Computed values

According to transition-state theory on optB88-vdW//r2SCAN+rVV10, the reaction TiCl4 → TiCl3* + Cl* at a full inhibitor layer of bis(dimethylamino)dimethylsilane (bound by SiMe2(NMe2)2 → SiC4H12N* + C2H6N*; 1.1 per nm²) on clean (100) surface of TiN (1.78 nm² cell, gas at 10 Pa) (remark: not checked against measurements; with estimated vibrations) has an Arrhenius activation energy for reaction from the adsorbed state (250 °C) of 0.31 eV, a log10 of the first-order rate constant for reaction of the adsorbed species, in s⁻¹, at 250 °C of 10.1, a log10(k_−1/s⁻¹) for the reverse step at 250 °C of 8.3 and a log10 of the one-way (forward) rate per site in s⁻¹ at 250 °C, with no reverse reaction of 4.2.
According to transition-state theory on r2SCAN+rVV10, the reaction RuCpEt(CO)2 → C9H9O2Ru* + H* (by C-H scission; RuCpEt(CO)2 = dicarbonyl(cyclopentadienyl)(ethyl)ruthenium) at a full inhibitor layer of bis(dimethylamino)dimethylsilane (bound by SiMe2(NMe2)2 → SiC6H17N2* + ½ H2; 1.9 per nm²) on pristine Ru(0001) (1.57 nm² cell, gas at 10 Pa) (remark: not checked against measurements; an unconfirmed saddle; the inhibitors move aside, over an unknown barrier; with estimated vibrations) has an Arrhenius activation energy for reaction from the adsorbed state (250 °C) of 0.74 eV, a log10 of the attempt frequency for reaction from the adsorbed state in s⁻¹ at 250 °C of 11.0, a log10 of the first-order rate constant for reaction of the adsorbed species, in s⁻¹, at 250 °C of 3.9, a log10(k_−1/s⁻¹) for the reverse step at 250 °C of 5.0 and a log10 γ (γ = reaction probability per collision) at 250 °C of -8.8.
According to transition-state theory on r2SCAN+rVV10, the reaction [C6H4N3]* + HfCp(NMe2)3 → NMe2* + [C6H4N3]Hf(C5H5)(NMe2)2 (HfCp(NMe2)3 = (cyclopentadienyl)tris(dimethylamido)hafnium) at a full inhibitor layer of benzotriazole (bound by benzotriazole + NH2* → C6H4N3* + NH3; 3.4 per nm²) on amorphous Si3N4 with 4.3 NH2 and 4.3 NH per nm² (1.16 nm² cell, gas at 10 Pa) (remark: not checked against measurements; from a constrained structure, not a true saddle; its edge-sharing tetrahedra may be unusually reactive; one patch of a glass that a learned potential made; the slab has a lower form; with estimated vibrations) has an Arrhenius activation energy for reaction from the adsorbed state (250 °C) of 5.00 eV, a log10 of the attempt frequency for reaction from the adsorbed state in s⁻¹ at 250 °C of 11.0, a log10 of the first-order rate constant for reaction of the adsorbed species, in s⁻¹, at 250 °C of -37.2 and a log10 γ (γ = reaction probability per collision) at 250 °C of -50.2.
According to transition-state theory on optB88-vdW//r2SCAN+rVV10, the reaction O-H* + Ru(dmpd)2 → O-Ru(dmpd)* + Hdmpd (Ru(dmpd)2 = bis(2,4-dimethylpentadienyl)ruthenium) at a full inhibitor layer of acetic acid (bound by AcOH + OH* → C2H3O2* + H2O; 0.7 per nm²) on methylated amorphous SiO2 with 2.8 × 10¹⁴ Si-CH3/cm² and 1.4 × 10¹⁴ OH/cm² (SiOCH model) (1.45 nm² cell, gas at 10 Pa) (remark: not checked against measurements; a higher saddle may lie on the way; from a constrained structure, not a true saddle; one patch of a glass that a learned potential made; the slab may have a lower form; the true top may be higher; with estimated vibrations) has an Arrhenius activation energy for reaction from the adsorbed state (250 °C) of 2.54 eV, a log10 of the first-order rate constant for reaction of the adsorbed species, in s⁻¹, at 250 °C of -10.1, a log10(k_−1/s⁻¹) for the reverse step at 250 °C of 10.1 and a log10 γ (γ = reaction probability per collision) at 250 °C of -22.1.